{"compound": "Tl2LiIrCl6", "space_group": "I4/m", "method": "PBEsol", "remark": "doubtful", "frequency of the lowest Γ-point optical mode (negative values denote imaginary frequencies) [1/cm]": -87.91}
{"compound": "TaCo2P2", "space_group": "P-3m1, #164", "method": "PBEsol", "frequency of the lowest Γ-point optical mode (negative values denote imaginary frequencies) [1/cm]": 148.2, "ab-plane electron-phonon resistivity at room temperature [micro-ohm cm]": 23.08, "phonon resistivity ρ_ph parallel to c at room temperature [micro-ohm cm]": 16.42, "EPC constant λ": 0.325, "electron mean free path at room temperature [nm]": 6.662}
{"compound": "Ga2O3 (gallium oxide)", "space_group": "Pbcn, #60", "system": "+1% (100) biaxial strain", "method": "r2SCAN", "frequency of the lowest Γ-point optical mode (negative values denote imaginary frequencies) [1/cm]": 134.8, "mean electronic dielectric constant ε_∞": 4.240, "orientationally averaged refractive index in the long-wavelength limit": 2.059, "measured": "unstrained Ga2O3 (C2/m): refractive index = 1.93; unstrained Ga2O3 (β, C2/m): electronic permittivity = 3.57"}
{"compound": "Ir2CuZn", "space_group": "P4mm", "system": "-0.75% uniaxial strain along [100]", "method": "PBEsol", "frequency of the lowest Γ-point optical mode (negative values denote imaginary frequencies) [1/cm]": 108.6}
{"compound": "Sn2GeSSe5", "space_group": "P3m1, #156", "method": "LDA", "frequency of the lowest Γ-point optical mode (negative values denote imaginary frequencies) [1/cm]": 20.53}
{"compound": "MgZn3Se2Te2", "space_group": "P3m1, #156", "system": "-2.4% (0001) biaxial strain", "method": "vdW-DF2", "frequency of the lowest Γ-point optical mode (negative values denote imaginary frequencies) [1/cm]": 33.37}
{"compound": "PdGa2", "space_group": "Fm-3m, #225", "method": "HSE06", "frequency of the lowest Γ-point optical mode (negative values denote imaginary frequencies) [1/cm]": 154.9}
{"compound": "NaLiBe2P2", "space_group": "P-3m1, #164", "method": "PBEsol", "frequency of the lowest Γ-point optical mode (negative values denote imaginary frequencies) [1/cm]": 117.2, "mean electronic dielectric constant ε_∞": 8.805, "orientationally averaged refractive index in the long-wavelength limit": 2.967}
{"compound": "InAl2B2N5", "space_group": "Imm2", "system": "-3% uniaxial strain along [001]", "method": "HSE06", "frequency of the lowest Γ-point optical mode (negative values denote imaginary frequencies) [1/cm]": 144.2}
{"compound": "LaNiO3", "space_group": "Imma, #74", "system": "sheared by +0.75% between the [010] and [001] axes", "method": "PET-MAD-S 1.6 (machine-learned potential)", "frequency of the lowest Γ-point optical mode (negative values denote imaginary frequencies) [1/cm]": 60.23}
{"compound": "CuAu-ordered copper indium sulfide", "system": "+3% (100) biaxial strain", "method": "LDA", "frequency of the lowest Γ-point optical mode (negative values denote imaginary frequencies) [1/cm]": 70.92}
{"compound": "ZnTiF6 (zinc hexafluorotitanate)", "space_group": "C2/m, #12", "method": "PET-MAD-S 1.6 (machine-learned potential)", "frequency of the lowest Γ-point optical mode (negative values denote imaginary frequencies) [1/cm]": -26.77}